Relaxed structures from a DFT study of interstitial Cu at the Al core of the 30° Shockley partial in AlSb (F-43m)

They can include metastable forms and reference structures, such as a clean host or a free molecule. Learned potentials proposed many of the starting structures, and made any amorphous part.

The defect in the dipole's cell (Al288CuSb288, charge -1), relaxed in r2SCAN:
577
Lattice="23.3494 -21.4254 1.0394 22.1577 21.4254 -0.9375 0 0 17.4789" pbc="T T T"
Sb 13.613 10.243 -0.408
Al 28.817 7.584 -0.254
Al 16.153 11.125 -0.27
Al 31.302 11.164 -0.326
Sb 18.73 6.681 -0.222
Sb 26.312 6.678 -0.184
Al 21.255 7.566 -0.184
Sb 21.233 10.241 -0.195
Sb 28.795 10.249 -0.244
Al 23.757 11.134 -0.187
Sb 16.184 13.809 -0.239
Al 18.723 14.696 -0.157
Al 26.286 14.71 -0.174
Sb 23.766 13.808 -0.144
Sb 18.789 17.372 -0.062
Sb 26.324 17.382 -0.088
Al 16.519 0.437 0.024
Al 21.328 18.282 -0.032
Sb 14.048 -0.468 0.054
Al 29.267 -3.125 0.246
Al 14.112 -3.142 0.269
Sb 34.467 -3.916 0.407
Al 11.689 -6.806 0.498
Al 34.446 -6.623 0.516
Sb 11.675 -4.18 0.503
Sb 9.146 -7.612 0.652
Al 6.68 -3.12 0.796
Al 37.028 -3.076 0.907
Sb 6.765 -0.438 1.007
Al 4.298 0.467 1.056
Sb 44.871 -0.462 1.178
Al 42.384 0.449 1.237
Sb 4.615 3.135 1.326
Sb 37.199 -0.414 1.366
Al 7.192 3.99 1.412
Sb 7.244 6.678 1.498
Al 37.586 4.084 1.613
Sb 37.625 6.742 1.654
Al 9.796 7.537 1.687
Sb 12.432 3.055 1.811
Sb 35.079 3.236 1.802
Al 32.601 7.638 1.801
Sb 32.577 10.292 1.835
Al 12.345 11.164 1.752
Al 14.955 3.987 1.936
Al 30.123 4.081 1.936
Sb 14.91 6.672 1.856
Sb 30.094 6.734 1.933
Al 17.442 7.563 1.949
Sb 17.431 10.243 1.928
Sb 22.527 6.676 2.009
Al 25.043 7.568 1.999
Sb 25.016 10.238 1.994
Al 19.962 11.13 1.988
Al 27.531 11.134 1.951
Sb 19.982 13.808 2.03
Sb 27.53 13.799 1.994
Sb 32.739 -0.472 2.1
Sb 20.078 3.115 2.053
Sb 27.653 3.11 2.062
Al 22.593 4.003 2.068
Al 22.51 14.703 2.05
Sb 22.564 17.378 2.144
Al 25.091 18.29 2.121
Sb 10.369 -0.652 2.159
Sb 17.748 -0.451 2.246
Sb 25.304 -0.457 2.21
Al 12.754 0.407 2.217
Al 20.244 0.444 2.215
Al 27.811 0.432 2.168
Sb 20.395 -18.296 2.398
Al 22.92 -17.39 2.363
Sb 22.994 -14.714 2.441
Al 22.994 -6.688 2.441
Sb 22.931 -4.014 2.365
Al 17.872 -3.122 2.382
Al 25.45 -3.13 2.372
Al 17.981 -13.799 2.502
Al 25.526 -13.825 2.454
Sb 17.982 -11.131 2.527
Sb 25.549 -11.147 2.479
Al 28.083 -10.267 2.529
Al 20.5 -10.245 2.479
Sb 20.475 -7.573 2.457
Sb 28.073 -7.587 2.495
Al 15.426 -6.693 2.529
Sb 15.374 -4.024 2.46
Sb 30.563 -4.021 2.472
Al 33.09 -3.099 2.524
Al 30.607 -6.7 2.574
Al 35.053 0.695 2.597
Sb 33.168 -11.187 2.68
Al 12.947 -10.276 2.659
Sb 12.932 -7.626 2.688
Sb 35.718 -7.561 2.734
Al 10.405 -3.224 2.666
Al 7.885 -6.733 2.856
Sb 7.896 -4.079 2.936
Al 38.267 -6.709 2.976
Sb 38.327 -4.028 3.067
Al 40.889 -3.146 3.171
Sb 3.066 -0.453 3.234
Al 8.189 0.422 3.173
Al 0.581 0.457 3.299
Sb 41.145 -0.475 3.406
Al 38.653 0.392 3.507
Sb 8.493 3.08 3.596
Sb 38.8 3.099 3.748
Al 36.37 7.63 3.848
Al 11.075 3.903 3.929
Sb 11.075 6.613 3.902
Al 33.893 4.171 3.989
Sb 33.833 6.81 3.998
Al 13.607 7.546 4.017
Sb 13.614 10.245 3.962
Al 31.314 11.156 4.041
Sb 31.381 3.057 4.098
Sb 18.726 6.677 4.149
Al 28.817 7.595 4.126
Sb 28.799 10.259 4.129
Al 16.152 11.132 4.102
Sb 16.177 13.818 4.136
Sb 16.263 3.107 4.159
Al 18.787 4 4.219
Al 26.374 4.008 4.233
Sb 26.314 6.68 4.184
Al 21.252 7.565 4.186
Sb 21.233 10.24 4.174
Al 23.756 11.134 4.183
Sb 23.769 13.809 4.224
Al 18.717 14.699 4.218
Al 26.291 14.71 4.194
Al 31.512 0.345 4.318
Sb 23.871 3.109 4.264
Sb 18.776 17.377 4.32
Sb 26.337 17.383 4.28
Al 21.316 18.283 4.344
Sb 21.533 -0.452 4.401
Sb 29.007 -0.481 4.399
Al 16.451 0.437 4.409
Al 24.034 0.438 4.384
Sb 24.164 -18.289 4.54
Al 21.655 -3.124 4.538
Sb 13.956 -0.471 4.465
Al 19.151 -17.395 4.601
Al 26.709 -17.391 4.556
Sb 26.785 -14.712 4.64
Al 21.74 -13.821 4.634
Sb 24.26 -7.583 4.636
Al 19.209 -6.685 4.642
Sb 19.148 -4.015 4.568
Sb 26.727 -4.032 4.58
Al 14.102 -3.139 4.644
Al 29.251 -3.145 4.622
Sb 19.218 -14.717 4.671
Al 29.33 -13.836 4.712
Sb 21.755 -11.145 4.661
Sb 29.362 -11.149 4.727
Al 24.28 -10.259 4.66
Al 16.724 -10.243 4.721
Sb 16.697 -7.577 4.705
Al 26.788 -6.706 4.665
Sb 14.213 -11.146 4.822
Al 31.904 -10.264 4.842
Sb 31.918 -7.565 4.784
Sb 34.484 -3.916 4.775
Al 11.658 -6.717 4.872
Al 34.452 -6.626 4.884
Sb 11.619 -4.056 4.877
Sb 9.145 -7.611 5.021
Al 6.705 -3.139 5.161
Al 35.112 0.67 5.208
Al 37.068 -3.114 5.256
Sb 6.868 -0.46 5.33
Al 4.38 0.457 5.405
Sb 44.821 -0.46 5.57
Al 42.326 0.448 5.643
Sb 37.431 -0.484 5.717
Sb 4.629 3.13 5.691
Al 7.201 3.992 5.769
Al 37.666 4.147 5.947
Sb 7.248 6.679 5.862
Sb 37.633 6.786 6.021
Al 9.8 7.535 6.056
Al 12.345 11.165 6.123
Sb 12.411 3.051 6.182
Sb 35.186 3.184 6.166
Sb 14.904 6.664 6.228
Al 32.582 7.637 6.206
Sb 32.571 10.291 6.219
Cu 32.63 3.66 6.287
Al 14.944 3.976 6.31
Al 30.079 4.029 6.323
Sb 30.083 6.7 6.301
Al 17.437 7.558 6.319
Sb 17.43 10.238 6.296
Al 27.53 11.135 6.324
Sb 20.082 3.115 6.422
Sb 27.615 3.084 6.429
Al 22.597 4.003 6.44
Sb 22.528 6.676 6.377
Al 25.043 7.568 6.368
Sb 25.015 10.238 6.363
Al 19.962 11.127 6.357
Sb 19.985 13.803 6.396
Sb 27.527 13.799 6.367
Al 22.513 14.702 6.417
Sb 32.959 -0.408 6.465
Sb 22.571 17.377 6.507
Al 25.097 18.291 6.484
Sb 17.767 -0.453 6.586
Sb 25.27 -0.468 6.598
Al 12.645 0.403 6.63
Al 20.259 0.445 6.568
Al 27.769 0.411 6.575
Al 22.914 -17.39 6.736
Sb 22.925 -4.018 6.738
Al 17.875 -3.124 6.744
Al 25.443 -3.138 6.746
Sb 20.385 -18.297 6.771
Sb 22.991 -14.713 6.813
Al 25.523 -13.82 6.825
Sb 25.551 -11.141 6.849
Sb 20.473 -7.571 6.83
Al 22.992 -6.69 6.814
Sb 15.378 -4.03 6.823
Sb 30.588 -3.997 6.839
Al 17.998 -13.786 6.869
Sb 17.986 -11.121 6.899
Al 28.087 -10.26 6.901
Al 20.504 -10.241 6.85
Sb 28.084 -7.577 6.865
Al 15.429 -6.698 6.894
Al 30.619 -6.684 6.943
Al 33.123 -3.067 6.888
Al 12.944 -10.282 7.017
Sb 12.932 -7.631 7.019
Sb 33.169 -11.188 7.051
Sb 35.713 -7.56 7.108
Al 10.396 -3.231 7.128
Al 7.883 -6.736 7.228
Sb 7.886 -4.083 7.323
Al 38.261 -6.705 7.357
Sb 38.308 -4.021 7.466
Al 40.868 -3.136 7.553
Sb 10.424 -0.643 7.576
Sb 3.097 -0.452 7.569
Al 8.052 0.446 7.579
Al 0.611 0.457 7.641
Sb 41.048 -0.456 7.821
Al 38.548 0.474 7.962
Sb 8.469 3.092 7.97
Sb 38.782 3.152 8.131
Al 36.38 7.633 8.239
Al 11.065 3.896 8.306
Sb 11.069 6.607 8.276
Sb 13.613 10.243 8.332
Al 33.911 4.094 8.433
Sb 33.862 6.754 8.363
Al 13.603 7.544 8.387
Al 31.301 11.163 8.413
Sb 16.272 3.105 8.527
Sb 18.729 6.681 8.518
Al 28.814 7.581 8.496
Sb 21.233 10.241 8.545
Sb 28.795 10.247 8.496
Al 16.153 11.126 8.47
Sb 16.184 13.809 8.502
Al 31.611 0.432 8.616
Sb 23.872 3.108 8.637
Sb 31.373 3.114 8.555
Al 18.79 4.005 8.587
Al 26.377 4.008 8.618
Sb 26.309 6.678 8.554
Al 21.255 7.567 8.557
Al 23.756 11.134 8.553
Sb 23.765 13.808 8.595
Al 18.723 14.696 8.582
Al 26.286 14.71 8.566
Sb 29.098 -0.459 8.742
Sb 18.789 17.373 8.677
Sb 26.324 17.382 8.652
Al 21.328 18.282 8.708
Sb 14.049 -0.469 8.793
Sb 21.508 -0.453 8.78
Al 16.521 0.437 8.764
Al 24.009 0.435 8.768
Sb 24.171 -18.289 8.905
Al 26.715 -17.392 8.919
Sb 19.139 -4.013 8.94
Sb 26.741 -4.018 8.948
Al 21.648 -3.124 8.91
Al 19.151 -17.388 8.974
Sb 19.217 -14.711 9.045
Sb 26.787 -14.713 9.006
Al 21.74 -13.818 9.006
Sb 21.758 -11.142 9.032
Al 24.284 -10.254 9.031
Sb 24.268 -7.578 9.005
Al 19.203 -6.684 9.014
Al 26.796 -6.696 9.034
Al 14.113 -3.143 9.009
Al 29.27 -3.131 8.99
Al 29.334 -13.842 9.08
Sb 29.363 -11.153 9.096
Al 16.72 -10.243 9.094
Sb 16.69 -7.576 9.078
Sb 14.205 -11.135 9.196
Al 31.902 -10.264 9.211
Sb 31.914 -7.566 9.155
Al 11.689 -6.808 9.239
Sb 11.675 -4.182 9.242
Sb 34.468 -3.916 9.154
Al 34.446 -6.624 9.258
Sb 9.146 -7.612 9.39
Al 6.68 -3.12 9.535
Al 37.03 -3.073 9.647
Sb 6.764 -0.438 9.747
Al 4.298 0.467 9.796
Sb 44.869 -0.462 9.916
Al 42.382 0.449 9.978
Sb 37.199 -0.411 10.108
Sb 4.614 3.135 10.066
Al 7.192 3.99 10.151
Sb 7.243 6.679 10.238
Al 37.595 4.088 10.359
Sb 37.628 6.745 10.402
Al 9.796 7.537 10.427
Sb 12.431 3.055 10.55
Al 12.345 11.165 10.492
Sb 35.095 3.238 10.592
Sb 14.91 6.672 10.596
Al 32.595 7.649 10.557
Sb 32.575 10.3 10.574
Al 14.955 3.987 10.676
Sb 22.528 6.676 10.748
Sb 30.095 6.725 10.675
Al 17.442 7.563 10.689
Al 25.044 7.567 10.743
Sb 17.431 10.243 10.668
Sb 25.016 10.238 10.733
Al 19.962 11.13 10.727
Al 27.532 11.132 10.693
Sb 27.53 13.798 10.733
Sb 20.079 3.115 10.792
Sb 27.657 3.111 10.797
Al 22.595 4.003 10.81
Al 30.135 4.07 10.775
Sb 19.981 13.808 10.769
Al 22.51 14.703 10.79
Sb 10.373 -0.654 10.918
Sb 32.743 -0.466 10.862
Al 27.815 0.435 10.918
Sb 22.564 17.378 10.884
Al 25.091 18.29 10.86
Sb 17.75 -0.45 10.985
Sb 25.307 -0.456 10.95
Al 12.758 0.408 10.957
Al 20.245 0.445 10.955
Sb 20.395 -18.296 11.136
Al 22.92 -17.39 11.101
Sb 22.933 -4.013 11.105
Al 17.873 -3.121 11.122
Al 25.452 -3.129 11.113
Sb 22.994 -14.714 11.181
Al 17.983 -13.797 11.245
Al 25.525 -13.824 11.193
Sb 25.549 -11.146 11.219
Al 20.501 -10.244 11.219
Sb 20.476 -7.572 11.197
Sb 28.074 -7.586 11.235
Al 22.995 -6.687 11.181
Sb 15.375 -4.024 11.2
Sb 30.564 -4.019 11.216
Sb 17.983 -11.129 11.268
Al 28.084 -10.266 11.269
Al 15.427 -6.692 11.27
Al 30.607 -6.698 11.316
Al 33.091 -3.094 11.271
Sb 33.168 -11.186 11.42
Al 12.948 -10.275 11.407
Sb 12.934 -7.625 11.429
Al 10.406 -3.231 11.407
Al 35.061 0.689 11.366
Sb 35.717 -7.56 11.475
Al 7.885 -6.734 11.595
Al 38.267 -6.706 11.716
Sb 7.895 -4.08 11.675
Sb 38.326 -4.026 11.809
Al 40.889 -3.147 11.911
Al 8.185 0.423 11.914
Sb 3.064 -0.453 11.973
Al 0.579 0.458 12.037
Sb 41.145 -0.476 12.146
Al 38.654 0.396 12.249
Sb 8.493 3.08 12.335
Sb 38.806 3.098 12.493
Sb 11.075 6.613 12.642
Al 36.375 7.627 12.604
Al 11.075 3.903 12.668
Sb 33.836 6.829 12.741
Sb 13.614 10.245 12.702
Al 33.866 4.194 12.763
Al 13.607 7.546 12.756
Al 16.152 11.133 12.842
Al 31.313 11.159 12.784
Sb 16.264 3.107 12.899
Sb 31.429 3.111 12.904
Sb 18.727 6.677 12.888
Sb 26.319 6.679 12.923
Al 21.253 7.564 12.926
Al 28.825 7.591 12.875
Sb 21.233 10.24 12.913
Sb 28.8 10.256 12.869
Al 23.757 11.134 12.923
Sb 16.177 13.818 12.875
Al 26.291 14.71 12.933
Sb 23.877 3.111 13.002
Al 18.788 4 12.959
Al 26.383 4.006 12.98
Sb 23.77 13.808 12.963
Al 18.717 14.699 12.957
Sb 26.337 17.383 13.019
Sb 21.534 -0.451 13.14
Sb 29.021 -0.463 13.144
Al 16.454 0.438 13.148
Al 24.035 0.439 13.124
Al 31.515 0.409 13.063
Sb 18.776 17.376 13.059
Al 21.315 18.283 13.083
Sb 13.959 -0.471 13.203
Sb 24.162 -18.289 13.279
Al 19.15 -17.396 13.34
Al 26.707 -17.391 13.296
Sb 19.149 -4.014 13.308
Sb 26.732 -4.025 13.32
Al 21.657 -3.122 13.278
Sb 19.219 -14.718 13.412
Sb 26.784 -14.712 13.38
Al 21.739 -13.821 13.374
Sb 21.756 -11.144 13.401
Al 24.281 -10.256 13.4
Sb 16.699 -7.576 13.445
Sb 24.263 -7.581 13.375
Al 19.21 -6.684 13.382
Al 26.79 -6.7 13.405
Al 14.103 -3.139 13.383
Al 29.255 -3.129 13.364
Al 29.33 -13.836 13.452
Sb 29.362 -11.148 13.467
Al 16.725 -10.241 13.463
Sb 31.918 -7.564 13.524
Sb 34.484 -3.912 13.519
Sb 14.219 -11.147 13.566
Al 31.904 -10.263 13.582
Al 11.659 -6.718 13.612
Al 34.452 -6.621 13.625
Sb 11.621 -4.058 13.617
Sb 9.145 -7.608 13.761
Al 6.704 -3.14 13.9
Al 37.067 -3.105 13.997
Al 35.113 0.716 13.982
Sb 6.864 -0.461 14.069
Al 4.376 0.457 14.144
Sb 44.821 -0.46 14.309
Al 42.326 0.448 14.383
Sb 4.628 3.13 14.43
Sb 37.423 -0.476 14.458
Al 7.2 3.992 14.509
Sb 7.248 6.679 14.601
Al 37.609 4.086 14.693
Sb 37.636 6.744 14.761
Al 9.799 7.535 14.796
Sb 12.411 3.053 14.921
Sb 35.118 3.234 14.88
Al 12.345 11.165 14.862
Al 14.945 3.977 15.05
Sb 14.904 6.664 14.967
Sb 30.092 6.694 15.044
Al 32.582 7.646 14.95
Sb 17.43 10.238 15.035
Sb 32.572 10.298 14.96
Al 30.141 4.02 15.07
Sb 22.53 6.676 15.117
Al 17.438 7.558 15.058
Al 25.046 7.566 15.108
Sb 25.017 10.237 15.103
Al 19.963 11.126 15.096
Al 27.531 11.135 15.063
Sb 19.985 13.803 15.135
Sb 27.527 13.8 15.106
Sb 32.954 -0.392 15.208
Sb 20.085 3.116 15.161
Sb 27.645 3.11 15.169
Al 22.601 4.003 15.178
Al 22.513 14.702 15.157
Sb 22.571 17.376 15.247
Al 25.097 18.291 15.224
Sb 17.768 -0.453 15.325
Sb 25.274 -0.462 15.336
Al 20.26 0.446 15.307
Al 27.767 0.437 15.31
Al 12.648 0.406 15.366
Sb 20.385 -18.297 15.512
Al 22.913 -17.39 15.476
Sb 22.927 -4.016 15.478
Al 17.876 -3.124 15.483
Al 25.444 -3.133 15.484
Sb 22.991 -14.713 15.552
Al 17.986 -13.795 15.609
Al 25.522 -13.82 15.564
Sb 17.984 -11.128 15.639
Sb 25.551 -11.141 15.589
Al 28.087 -10.258 15.64
Al 20.501 -10.244 15.59
Sb 20.473 -7.573 15.57
Sb 28.084 -7.576 15.604
Al 15.43 -6.696 15.634
Al 22.991 -6.689 15.553
Sb 15.379 -4.029 15.563
Sb 30.59 -3.993 15.577
Al 33.119 -3.047 15.624
Al 30.619 -6.679 15.682
Sb 33.169 -11.188 15.79
Al 12.945 -10.281 15.757
Sb 12.934 -7.63 15.76
Sb 35.714 -7.56 15.846
Al 10.396 -3.233 15.865
Al 7.883 -6.736 15.969
Al 38.26 -6.703 16.096
Sb 7.885 -4.083 16.063
Sb 38.308 -4.02 16.204
Al 40.868 -3.136 16.292
Sb 10.421 -0.642 16.289
Sb 3.096 -0.452 16.309
Al 8.05 0.447 16.317
Al 0.611 0.457 16.38
Sb 41.051 -0.458 16.561
Al 38.553 0.474 16.7
Sb 8.469 3.092 16.709
Sb 38.785 3.148 16.873
Al 11.065 3.896 17.046
Sb 11.069 6.607 17.015
Al 36.374 7.618 16.963
Al 33.867 4.069 17.088
Sb 33.86 6.735 17.093
Al 13.603 7.544 17.126
Al 31.593 0.468 17.347
Sb 16.272 3.106 17.266
Sb 31.393 3.137 17.263
Al 18.791 4.005 17.325
Al 26.382 4.006 17.348
Sb 23.874 3.109 17.377
Sb 21.507 -0.453 17.519
Sb 29.093 -0.456 17.474
Al 24.008 0.437 17.505
Sb 24.17 -18.289 17.645
Al 21.648 -3.124 17.649
Al 19.148 -17.389 17.715
Al 26.715 -17.392 17.659
Sb 26.787 -14.713 17.745
Al 21.738 -13.819 17.745
Sb 24.267 -7.578 17.744
Sb 19.139 -4.014 17.68
Sb 26.74 -4.018 17.686
Sb 19.216 -14.712 17.783
Al 29.334 -13.842 17.819
Sb 29.363 -11.153 17.835
Sb 21.758 -11.142 17.771
Al 24.283 -10.254 17.77
Al 16.717 -10.247 17.831
Sb 16.69 -7.579 17.817
Al 19.202 -6.685 17.752
Al 26.795 -6.695 17.773
Sb 14.205 -11.146 17.933
Al 31.902 -10.264 17.949
Sb 31.914 -7.566 17.893
